[DFT-PBEsol] ordered In₀.₅Ga₀.₅P [Pmn2₁]: volume = 22.6 Å³/atom